Simulation summary

| Formula | Symmetry | Case | Method | Density of states N(E) averaged over approximately EF ± 0.4 eV [states/eV per atom] |
|---|---|---|---|---|
| yttrium zirconium silicide Y4ZrSi3 | P-31m, #162 | Hf_Zr center, 1/4 substitution | LDA | 0.795 |